We ran r²SCAN+rVV10 on the reaction W-O + H2S → W-SH + H-O of one molecule with one W-O bond in amorphous WO3 (at one 1.81 Å bond picked as typical, with the attacked W bonded to 4 O, and the leaving O to 2 W at an angle of 124° to the bond) (remark: this method missed its lab check on reaction energies; a learned potential made the glass; its cells are open ones, with large voids; the search is unsure in glasses with a metal; the attacked bond doesn't fully break) and found that its reaction free energy ΔG (T = 25 °C, p = 1 bar for each gas) is 0.79 eV, its reaction free energy ΔG (T = 400 °C, p = 1 bar for each gas) is 1.39 eV and its reaction free energy ΔG (T = 900 °C, p = 1 bar for each gas) is 2.14 eV.
We ran r²SCAN+rVV10 on the reaction Si-N + HBr → Si-Br + H-N of one molecule with one Si-N bond in glassy Hf2Si2O5N2 (at one 1.75 Å bond picked for a low transition state and as typical, with the attacked Si bonded to 2 O and 2 N, and the leaving N to 3 Si at angles of 110° and 120° to the bond) (remark: this method missed its lab check on reaction energies; a learned potential made the glass; other bonds change too; the search is unsure in glasses with a metal; the attacked bond doesn't fully break) and found that its reaction free energy ΔG (T = 25 °C, p = 1 bar for each gas) is 1.55 eV, its reaction free energy ΔG (T = 400 °C, p = 1 bar for each gas) is 2.18 eV and its reaction free energy ΔG (T = 900 °C, p = 1 bar for each gas) is 2.98 eV.